When InAlPAs [P3m1] (+3% shear strain between [1-100] and [0001]) is calculated with PBEsol (remark: doubtful), the static dielectric constant κ is 13. When AlMoB4 [P6/mmm, hexagonal] is calculated with r2SCAN, the formation energy from the elements is -0.2 eV/atom. When RbHCl2 [I4/mcm, tetragonal] is calculated with r2SCAN+D4, the me* is 0.43 m_e. When SnCd5S4Se2 [P-3m1, trigonal] is calculated with PBEsol, the compression modulus is 75 GPa.